First-principles data

Crystal  Space group  System  Method  Remark  Result
In₂Ga₃NAs₄  R3m, rhombohedral  biaxially strained by +2% in the (0001) plane  DFT (PBEsol)  -  strain energy 7.713 meV atom⁻¹; mean in-plane stress σ_∥ (positive = tensile) 2.682 GPa
ordered Mg₀.₂₅Hg₀.₇₅Se₀.₂₅Te₀.₇₅  R3m, rhombohedral  under biaxial strain of +1.6% in the (0001) plane, other dimensions fixed  DFT (PBEsol)  -  strain energy 4.922 meV atom⁻¹; mean in-plane stress σ_∥ (positive = tensile) 1.446 GPa
TaCr₂Mn  F-43m, cubic  under biaxial strain of +2.4% in the (111) plane, other dimensions fixed  PET-OMat-S (machine-learned potential)  -  strain energy 19.55 meV atom⁻¹; mean in-plane stress σ_∥ (positive = tensile) 9.412 GPa
zinc-blende BeSe  F-43m  -0.5% biaxial strain in the (001) plane  DFT-LDA  -  strain energy 0.384 meV atom⁻¹; mean in-plane stress σ_∥ (positive = tensile) -0.755 GPa
In₂Al₂N₃P  Cm, monoclinic  +1.5% [001] uniaxial strain  r2SCAN+D3(BJ)-ATM  -  strain energy 1.786 meV atom⁻¹; longitudinal stress in uniaxial tension (+) or compression (−) 2.498 GPa
Na₃Ag₃Sb₂  R-3m, rhombohedral  +2% [0001] uniaxial strain  MACE-MPA-0 (machine-learned potential)  -  strain energy 1.607 meV atom⁻¹; longitudinal stress in uniaxial tension (+) or compression (−) 0.951 GPa
Rb₂LiIrBr₆  P-3m1, trigonal  biaxially strained by -1.2% in the (11-20) plane  DFT (PBEsol)  -  strain energy 0.684 meV atom⁻¹; mean in-plane stress σ_∥ (positive = tensile) -0.316 GPa
CdI2-type HfSe₂  -  biaxially strained by -2.4% in the (0001) plane  r2SCAN+D3(BJ)  -  strain energy 14.11 meV atom⁻¹; mean in-plane stress σ_∥ (positive = tensile) -3.889 GPa
Cu₂CdPbS₂Se₂  C2, monoclinic  shear strain of +3.6% between the [010] and [100] directions  PET-MAD-S 1.6 (machine-learned potential)  -  strain energy 2.567 meV atom⁻¹; shear stress component 0.965 GPa
ordered Mg₀.₂Cd₀.₈O  I4/m, tetragonal  under biaxial strain of +2% in the (100) plane, other dimensions fixed  DFT (r2SCAN)  doubtful: two programs disagree under PBEsol  strain energy 9.746 meV atom⁻¹
GaAl2P2As  I-4m2  +4.5% biaxial strain in the (001) plane, other dimensions held  r2SCAN+D3(BJ)  -  strain energy 47.91 meV atom⁻¹; mean in-plane stress σ_∥ (positive = tensile) 7.380 GPa
10H-SiC  P3m1  -0.5% uniaxial strain along [0001]  DFT (r2SCAN)  -  strain energy 0.459 meV atom⁻¹; longitudinal stress in uniaxial tension (+) or compression (−) -2.861 GPa